Task: estimate the DFT (PBEsol) result for SrZnC2O6 (space group R-3).
Answer: formation enthalpy -1.91 eV/atom